Simulation summary

The (010) surface of Ga2AlP2Sb in Cm (6.0 Å film) was studied in PBEsol+D3(BJ) (remark: doubtful: it includes the strain energy of another functional's geometry), where its specific surface energy equals 1.06 J m-2.
Within N12, the (100) surface of Ta2MoSi2 in P4/mbm (6.5 Å film) is found to have an ionisation energy of 4.25 eV.
Ir_Ti in Ti2Ag in I4/mmm, no. 139 (1 in 18) was studied in PBEsol, where its ΔE_sub equals -0.60 eV.
Within rev-vdW-DF2, VSnSSe3 in Pm, no. 6 is found to have a DOS near EF (about ±0.2 eV) of 0.554 states/eV per atom, a spin polarization near EF of 59.36 % and a max. atomic spin moment ms of 0.989 μ_B.
Ta8VMo3 in I4mm was studied in HISS, where its DOS near EF (about ±0.4 eV) equals 0.801 states/eV per atom and its excess enthalpy over a mechanical mixture of P4/mmm Ta2Mo and P4/mmm Ta2V equals 2.101 meV/atom.
Within PBEsol, a neutral Pd vacancy in Ta3Pd2 in I4/mmm (25-atom cell, Pd-rich) is found to have a ΔEf of 2.35 eV.
Ni7In3 in C2/m, no. 12 was studied in r²SCAN, where its formation energy equals -0.04 eV/atom.
Within PET-OMat-S (machine-learned potential), Ta2RuCoSi2 in R-3m, no. 166 is found to have a mean atomic volume of 16.3 Å³ per atom.
V_O⁰ (site 2 of 3) in BaTiO3 in C2/m, no. 12 (30-atom cell) was studied in HSE06, where its calculated largest spacing between adjacent energy levels near the Fermi level equals 3.046 eV and its calculated energy gap between occupied and unoccupied states equals 2.104 eV. When undoped BaTiO3 (perovskite, P4mm) is measured, the band gap is 3.3 eV (approximate).
Within BLYP, the (100) surface of D022 VPd3 in I4/mmm (3.8 Å film) (remark: not the ground state; doubtful) is found to have a workfunction of 4.27 eV.
Within PBEsol, V_P⁰ (site 1 of 4) in In2GaP2As in Cm, no. 8 (36-atom cell) (remark: doubtful: it relaxed to a cell whose proportions differ from the given one's by over 8%) is found to have a total spin moment ms of the cell of 0.122 μ_B and a max. atomic spin moment ms of 0.018 μ_B.
Within r²SCAN, a (010) slab of In2Al2PSb3 in Cm, no. 8 (4.4 Å film) is found to have a specific surface energy of 0.47 J m-2.
Within HSE06, the (110) surface of RuPt3 in P4/mmm (9.7 Å film) is found to have a workfunction of 5.50 eV.
A (0001) slab of Ca3Mg4Y2 in P-3m1, no. 164 (10.2 Å film) was studied in r²SCAN (remark: doubtful), where its DOS near EF (about ±0.2 eV) equals 0.981 states/eV per atom.
Within rVV10, Si substituting for P in H3Sn2PCO3Cl2 in P-1 (1 in 4) is found to have a cell parameter a of 4.790 Å, a unit cell dimension b of 6.786 Å, a unit-cell parameter c of 12.52 Å, an average distance from the dopant site to its 3 nearest neighbors of 1.661 Å and a ΔV_atom/V_atom of 3.285 %.
Within LDA, Ge_Sb (8-fold site) in CuZr2Sb3 in P-4m2, no. 115 (1 in 12) is found to have a ΔE_sub of 0.71 eV.